Calculated properties

| Crystal | Symmetry | Method | Result |
|---|---|---|---|
| BiMg3Pd4 | R-3m | r²SCAN | atomic volume 17 Å³/atom |
| C12H10Hg | P21/c | r²SCAN+rVV10 shifted to the HSE06 gap | index of refraction for b-polarized light (589 nm) 1.85; refractive index (589 nm, 23° from c) 1.88; real part of the refractive index at 589 nm with the electric field 47° off the a axis 2.11 |